Simulation summary

| crystal | theory | remark | reaction energy with each species adsorbed separately [eV] |
|---|---|---|---|
| Mo(NO)(a) → Mo(a) + NO(a) on the (321) face of molybdenum | r2SCAN+rVV10//rev-vdW-DF2 | this method puts whole depositions too far uphill; a ligand is bound by another atom than usual | 0.23 |
| splitting of an adsorbed NCCN molecule into 2 CN adspecies on Ru(0001) | RPBE//rev-vdW-DF2 | not checked against measurements | -0.93 |